hybrid DFT (HSE06) gives MgZn7O8 (space group C2/m) a unit cell dimension a of 10.00 Å, a unit cell dimension b of 3.018 Å and a c-axis length of 10.45 Å.
DFT (PBEsol) gives a neutral Fe-on-Hf antisite in Hf2MoFe3 (space group R-3m) (24-atom cell, from the pure elements) (remark: not the ground state) a ΔE<sub>f</sub> of 1.5 eV.
PBEsol+DMFT gives Co substituting for Ru in YMnRuC2 (space group I-4m2) (1 in 5) a highest long-lived on-site d-electron moment in the paramagnetic (PM) phase of 0.953 μ_B and a maximum equal-time d-shell moment of 2.083 μ_B.
DFT (PBEsol) gives iron-site nickel (Ni<sub>Fe</sub>) (site 5 of 5) in CoFe<sub>5</sub>Mn<sub>2</sub> (space group R3m, No. 160) (20% Ni doping) a N(E) within ~0.4 eV of E<sub>F</sub> of 1.583 states/eV per atom.
hybrid DFT (HSE06) predicts that a neutral I-on-Pd antisite in Rb2PdI6 (space group I4/m) (36-atom cell) has a highest spin moment of any atom of 0.213 μ_B.
r²SCAN+rVV10 gives a neutral Co-on-Au antisite (8-fold site) in CoPdAu2In (space group P3m1) (30-atom cell, from the pure elements) (remark: doubtful: it includes the strain energy of another functional's geometry) a ΔE<sub>f</sub> of 1.1 eV.
DFT-LDA predicts that Re substituting for Pb in PbO (space group P4/nmm) (1 in 16) has a substitution energy of 2.5 eV.
DFT (r2SCAN) gives a neutral gold-site vacancy (V<sub>Au</sub>) (site 1 of 2) in InAu<sub>6</sub>Mg (space group P-6m2, No. 187) (24-atom supercell) a N(E) within ~0.4 eV of E<sub>F</sub> of 0.324 states/eV per atom.
DFT (r2SCAN) predicts that FeNaFr<sub>2</sub>Cl<sub>6</sub> (space group Fm-3m, No. 225) has a unit cell dimension a of 10.46 Å.
DFT (PBEsol) predicts that CuMoTi<sub>2</sub> (space group Fm-3m, No. 225) has a N(E) within ~0.4 eV of E<sub>F</sub> of 0.808 states/eV per atom.
mBEEF gives Mg2CdTe3 (space group Cc) a computed max. energy gap near E<sub>F</sub> of 2.522 eV and a computed occupied-unoccupied gap of 2.522 eV.
DFT (r2SCAN) gives a neutral F vacancy (site 1 of 2) in AgCu2BiF8 (space group I-4) (24-atom cell, from the pure elements) a ΔE<sub>f</sub> of 2.9 eV.
DFT (r2SCAN) gives zirconium-site hafnium (Hf<sub>Zr</sub>) (13-fold site) in Zr<sub>3</sub>Fe<sub>2</sub>Si<sub>4</sub> (space group C2/m, No. 12) (sublattice concentration 1/9) a substitution energy of 0.1 eV.
PET-OMat-S (machine-learned potential) predicts that Rh<sub>10</sub>Ag<sub>2</sub>Ir<sub>3</sub>Fe (space group P4mm, No. 99) (middle pair) has a pair association energy (negative favors association) of 0.366 eV.
DFT (PBEsol) predicts that C15 NbCo2 (space group Fd-3m) has a N(E) within ~0.4 eV of E<sub>F</sub> of 1.512 states/eV per atom.
DFT-LDA gives oxygen-site fluorine (F<sub>O</sub>) in Ru<sub>2</sub>SrO<sub>6</sub> (space group P-31m, No. 162) (sublattice concentration 1/18) a net spin magnetization integrated over the cell of 1.02 μ_B and a highest spin moment of any atom of 0.477 μ_B.